Compound; Symmetry; Theory; Remark; Result; measured
tetragonal BaIrZnGa2; P4/mmm, no. 123; r²SCAN; -; formation energy -0.6 eV/atom; -
triclinic C14H19IN2; P-1, no. 2; r²SCAN + spin-orbit coupling; -; "valence spin splitting 0.00 meV; valence spin splitting coefficient α 0.00 eV Å; conduction spin splitting 0.00 meV; conduction spin splitting coefficient α 0.00 eV Å"; -
orthorhombic Sm3FeO6; Cmc21, no. 36; r²SCAN+U; -; "elastic constant (C11) 238 GPa; elastic constant (C12) 84.2 GPa; elastic constant (C13) 93.2 GPa; elastic constant (C22) 230 GPa; elastic constant (C23) 92.8 GPa; elastic constant (C33) 284 GPa"; -
monoclinic Mg3TeSe2; Cc, no. 9; r²SCAN+rVV10; -; "mean Bader basin volume (Mg) 7.1 Å³; mean Bader basin volume (Te) 55.6 Å³; mean Bader basin volume (Se) 46.5 Å³"; -
hexagonal Y3CrAl3Ge2; P-62m, no. 189; r²SCAN; -; "log moment slope with log volume 0.83; hydrostatic bulk modulus 86.3 GPa"; -
C6H11NO4; C2; r²SCAN+rVV10; -; "electron density of states mass 3.1 m_e; effective density of conduction states at 300 K 1.4e+20 per cm³; distance to the next conduction band 0.09 eV; hole mass 4.9 m_e; hole density of states mass 9.7 m_e; effective density of valence states at 300 K 7.5e+20 per cm³"; -
tetragonal YRh2GeSi; I4mm, no. 107; r²SCAN; -; "elastic constant (C11) 249 GPa; elastic constant (C12) 121 GPa; elastic constant (C13) 100 GPa; elastic constant (C33) 245 GPa; elastic constant (C44) 84.9 GPa; elastic constant (C66) 117 GPa"; -
tetragonal Na2HgF4; I41/amd, no. 141; r²SCAN; -; "electrons per atom (filled shells, Hg 5d) 9.9; band centre from the valence band top (filled shells, Hg 5d) -3.81 eV; electrons per atom (filled shells, F 2p) 5.8; band centre from the valence band top (filled shells, F 2p) -2.10 eV"; -
orthorhombic Y2W2O9; Pbcn, no. 60; r²SCAN; -; volume 13 Å³/atom; -
monoclinic Rb3K2AgBr6; C2/m, no. 12; r²SCAN+rVV10 shifted to the HSE06 gap; -; "onset of direct absorption at 1 per μm 5.17 eV; theoretical onset above band gap 0.81 eV; onset of direct absorption at 10 per μm 5.86 eV; direct absorption at 589 nm 0.00 per μm; efficiency of an ideal solar cell 0.5 μm thick by direct absorption 0.0 %"; -
C13H13ClN2O; P-1; r²SCAN+rVV10; -; volume 9 Å³/atom; -
orthorhombic La4AuGaN; Cmcm, no. 63; r²SCAN; -; "electrons per atom (filled shells, Ga 4s) 1.2; band centre from the Fermi level (filled shells, Ga 4s) -5.69 eV; electrons per atom (filled shells, Ga 4p) 2.2; band centre from the Fermi level (filled shells, Ga 4p) -1.00 eV; electrons per atom (filled shells, N 2p) 3.9; band centre from the Fermi level (filled shells, N 2p) -2.92 eV"; -
triclinic TlAg2OsCl8; P-1, no. 2; r²SCAN+rVV10; -; "Neel temperature 99 K; mean field temperature 137 K; Curie Weiss temperature -102 K; magnon bandwidth 27 meV; fastest magnon speed 15 km/s; slowest magnon speed 11 km/s"; -
tetragonal Sr4LaTe5; I4/mmm, no. 139; r²SCAN+rVV10; metallic, and in good metals electrons carry most of the heat; "bulk over shear modulus 1.66; longitudinal sound speed 3.77 km/s; transverse sound speed 2.18 km/s; mean sound speed 2.42 km/s; Debye temperature 218 K; minimum lattice thermal conductivity 0.41 W/(m K)"; -
cubic Nb; Im-3m, no. 229; r²SCAN; -; "elastic constant (C11) 253 GPa; elastic constant (C12) 138 GPa; elastic constant (C44) 12.1 GPa"; C11 236 GPa (bcc, single crystal), C12 135 GPa (single crystal, 300 K), C44 29 GPa (bcc, single crystal, 300 K, adiabatic)
monoclinic Ti2NiAs; P21/m, no. 11; r²SCAN; -; "mean Bader basin volume (Ti) 10.6 Å³; mean Bader basin volume (Ni) 17.1 Å³; mean Bader basin volume (As) 21.0 Å³"; -
triclinic KTlGeSeS2; P-1, no. 2; r²SCAN + spin-orbit coupling; -; "valence spin splitting 0.00 meV; valence spin splitting coefficient α 0.00 eV Å; conduction spin splitting 0.00 meV; conduction spin splitting coefficient α 0.00 eV Å"; -
orthorhombic YBiCr2O8; F222, no. 22; r²SCAN+U; -; "gap slope with pressure -2.6 meV/GPa; theoretical gap slope with log volume 0.32 eV; theoretical least direct gap slope with log volume 0.61 eV; log moment slope with log volume 0.31; hydrostatic bulk modulus 123 GPa"; -
monoclinic Sr3PdBi3; C2/m, no. 12; r²SCAN+rVV10; -; "electrons per atom (filled shells, Pd 4d) 9.5; band centre from the Fermi level (filled shells, Pd 4d) -2.74 eV; electrons per atom (filled shells, Bi 6s) 1.8; band centre from the Fermi level (filled shells, Bi 6s) -10.82 eV; electrons per atom (filled shells, Bi 6p) 4.2; band centre from the Fermi level (filled shells, Bi 6p) -2.25 eV"; -
Th4NpS10; I4/m; r²SCAN; -; sizes of spin moments (with spin-orbit coupling, Np) 2.82 μB; -
monoclinic Ta2O5; C2, no. 5; r²SCAN; -; "electrons per atom (filled shells, Ta 5d) 2.3; band centre from the valence band top (filled shells, Ta 5d) -4.15 eV; electrons per atom (filled shells, O 2p) 4.8; band centre from the valence band top (filled shells, O 2p) -3.00 eV"; -
rhombohedral Sc4CuAu2Ga; R-3m, no. 166; r²SCAN; -; "interband ε2 (0.5 eV) 48; interband ε2 (0.75 eV) 13; interband ε2 (1 eV) 8.1; interband ε2 (1.25 eV) 9.2; interband ε2 (1.5 eV) 8.6; interband ε2 (2 eV) 9.9"; -
hexagonal ZrPt3; P63/mmc, no. 194; r²SCAN; -; "reflectance (450 nm) 56 %; reflectance (550 nm) 57 %; reflectance (633 nm) 58 %; reflectance (650 nm) 57 %"; -
tetragonal Ag15AuIn4; P4/mmm, no. 123; r²SCAN; -; "permittivity at 633 nm (ε1) -20; permittivity at 633 nm (ε2) 6.9"; -
tetragonal Sc2HfPt9; P4/mmm, no. 123; r²SCAN; -; "interband ε2 (3 eV) 33; interband ε2 (5 eV) 9.2"; -
BiMn2PtO8; Cmmm; r²SCAN+U; -; "interband ε2 (0.5 eV) 11; interband ε2 (0.75 eV) 5.6; interband ε2 (1 eV) 3.3; interband ε2 (1.25 eV) 4.5; interband ε2 (1.5 eV) 4.6; interband ε2 (2 eV) 3.4"; -
trigonal TlMnIO6; P312, no. 149; r²SCAN; -; net magnetic moment 0.0 μB/atom; -
monoclinic NiP2O6; C2/c, no. 15; r²SCAN+U; -; "hole mass (at 27° from the normal to the ab plane) 3.0 m_e; hole mass (along b) 4.8 m_e; hole mass (at 4° from [10−1]) 8.1 m_e"; -
monoclinic BaIn2P2; P21/m, no. 11; r²SCAN+rVV10 shifted to the HSE06 gap; -; "refractive index at 589 nm (at 15° from a) 3.94; refractive index at 589 nm (along b) 4.00; refractive index at 589 nm (at 21° from c) 4.01"; -
orthorhombic Ca2MnP2; Ibam, no. 72; r²SCAN; -; mean electron effective mass 0.67 m_e; -
triclinic Co2FeV3(PO4)6; P1, no. 1; r²SCAN+U; -; "mean Bader basin volume (Co) 10.7 Å³; mean Bader basin volume (Fe) 7.4 Å³; mean Bader basin volume (V) 7.1 Å³; mean Bader basin volume (P) 2.8 Å³; mean Bader basin volume (O) 14.9 Å³"; -
tetragonal Sr3Cu2Sc2O5S2; I4/mmm, no. 139; r²SCAN shifted to the HSE06 gap; -; "refractive index at long wavelengths 2.20; electronic permittivity 4.83; refractive index at 589 nm 2.28; birefringence at long wavelengths 0.054; birefringence at 589 nm 0.071; Abbe number 18"; -